DFT results

Q: What does r²SCAN give for Ga4Au3Ca2Ge in P-4m2?
A: The average atomic basin volume of calcium from Bader analysis is 14.5 Å^3, the average atomic basin volume of gold from Bader analysis is 27.5 Å^3, the average atomic basin volume of gallium from Bader analysis is 17.1 Å^3 and the average atomic basin volume of germanium from Bader analysis is 21.7 Å^3.